Calculated properties

Sn2Si5C (P-42m) | GGA-PBE (remark: doubtful: the cell and its end members may not have kept one structure) | Sn$_{3}$Si$_{5}$–Si$_{5}$C$_{3}$ mixing energy (P-43m endmembers as reference): 233.9 meV atom⁻¹